Within PBEsol+D3, low quartz (silicon dioxide) (remark: doubtful: it includes the strain energy of another functional's geometry) is found to have a total energy with respect to the C2/c structure of -14.98 meV per atom.